At the r2SCAN level, GdInN2 (R-3m) (+3% biaxial strain in the (0001) plane, other dimensions held) shows a largest local spin magnetic moment μ_spin of 6.754 μB.